First-principles data

[DFT-r2SCAN] Ca3Au9Zn2 (space group Immm, orthorhombic): unscreened free-carrier plasma energy ħω_p = 4.98 eV, minimum Drude plasma frequency over polarization directions = 4.90 eV, −Re(ε)/Im(ε) at a wavelength of 633 nm = 0.86, αs (opaque sample) = 32 %, visible light transmittance of a 10 nm film = 33 %, spectral extent of optical hyperbolicity = 0.00 eV
[DFT-r2SCAN] Li7Pb2 (space group P-3m1, trigonal): ρλ along the worst axis = 43.5 ×10⁻¹⁶ Ω m²
[DFT-r2SCAN] YbC2 (space group I4/mmm): magnetic moment per atom = 0.08 μB per atom
[DFT-r2SCAN] MgPd6Pt2 (space group P42/mnm, tetragonal): ρλ along the worst axis = 10.6 ×10⁻¹⁶ Ω m²
[DFT-r2SCAN] Ir2CoSi (space group Cmcm, orthorhombic): absolute local spin moment on Ir including SOC = 0.22 Bohr magnetons, absolute local spin moment on Co including SOC = 1.97 Bohr magnetons, spin contribution to the total magnetic moment with SOC = 2.29 μB per formula unit
[r2SCAN+U] lithium nickel silicate (Li2NiSiO4) (space group Pc, monoclinic): average Bader volume of Li = 3.0 Å3, average Bader volume of Ni = 10.9 Å3, average Bader volume of Si = 2.8 Å3, average Bader volume of O = 15.4 Å3
[r2SCAN+U] V2O3F3 (space group C2, monoclinic): shortest V–O distance = 1.62 angstrom, shortest V–F distance = 1.82 angstrom
[r2SCAN+rVV10] Pd3AuBi8 (space group R-3): C_abs/V of a small sphere in water (400–700 nm) = 12 μm²/μm³, C_abs/V of a small sphere in water (700–1350 nm) = 3.2 μm²/μm³